First-principles data

AlBi2Ca2BO8 (space group Cm, no. 8) | HISS | calculated band gap: 4.8 eV